At the DD-PBE0 on HSE06 geometries level, the vacancy–Sn complex (Va$_{Ga}$–Sn$_{Ga}$) in monoclinic gallium oxide (charge 0, spin 1, on the Ga site with 4 O at a mean 1.84 Å and the Ga site with 4 O at a mean 1.84 Å, about C2h symmetry, nucleus: Ga with 6 O at 1.92 to 2.08 Å, 1.98 Å from the atom with the most spin, mean of 4 alike) (remark: the isotropic part lacks core polarization) shows an isotropic ⁶⁹Ga hyperfine coupling a of -41.5 MHz and an axial ⁶⁹Ga hyperfine coupling b (A∥ = a + 2b) of -0.30 MHz.

At the HSE level, Ca on Ga's site next to Fe on Ga's site in wurtzite GaN (space group P63mc) (charge -1, spin 5/2, about Cs symmetry, nucleus: Ga with 4 N at 1.95 to 1.96 Å, 3.16 Å from the atom with the most spin) (remark: the isotropic part lacks core polarization) shows an isotropic ⁶⁹Ga hyperfine coupling a of 6.00 MHz and an axial ⁶⁹Ga hyperfine coupling b (A∥ = a + 2b) of 0.83 MHz.

According to DD-PBE0 on HSE06 geometries, Ga on Zr's site next to N on O's site in monoclinic ZrO2 (space group P21/c) (charge +1, spin 1/2, on the O site with 3 Zr at a mean 2.09 Å, about C1 symmetry, nucleus: Ga with 4 O at 1.85 to 2.17 Å and 1 N at 1.93 Å, part of the defect, 1.93 Å from the atom with the most spin) (remark: this charge is never the stable one; the isotropic part lacks core polarization) has an isotropic ⁶⁹Ga hyperfine coupling a of -111 MHz and an axial ⁶⁹Ga hyperfine coupling b (A∥ = a + 2b) of 2.27 MHz.

According to DD-PBE0 on HSE06 geometries, the vacancy–Si complex (Va$_{P}$–Si$_{Ga}$) in gallium phosphide (charge -1, spin 1/2, about C1 symmetry, nucleus: Ga with 3 P at 2.40 to 2.55 Å and 1 Ga at 2.69 Å, 3.45 Å from the atom with the most spin) (remark: a lower, rearranged state exists; the isotropic part lacks core polarization) has an isotropic ⁶⁹Ga hyperfine coupling a of 230 MHz and an axial ⁶⁹Ga hyperfine coupling b (A∥ = a + 2b) of 6.08 MHz.